Simulation summary

Ni2Ge (space group P4/nmm), +2% biaxial strain in the (001) plane | r2SCAN | strain normal to the (001) plane: -1.627 %
ordered Ta1.5Nb0.5Mo (space group No. 139), -0.5% biaxial strain parallel to (001) | r2SCAN | strain normal to the (001) plane: 0.491 %
ZnAc2O4 (space group No. 139), -0.5% biaxial strain parallel to (001) | HSE06 | strain normal to the (001) plane: 0.418 %
stannite-type Cu2HgSnSe4, -1.2% biaxial strain parallel to (001) | r2SCAN | strain normal to the (001) plane: 1.603 %
Cr3Al4 (space group No. 139), -0.8% biaxial strain parallel to (001) | PBEsol | strain normal to the (001) plane: 0.935 %
D022 VPt3, -2.4% biaxial strain parallel to (001) | PBEsol | strain normal to the (001) plane: 2.682 %
ordered Sr0.2Ca0.8Ag (space group No. 123), -0.5% biaxial strain parallel to (001) | r2SCAN | strain normal to the (001) plane: 0.338 %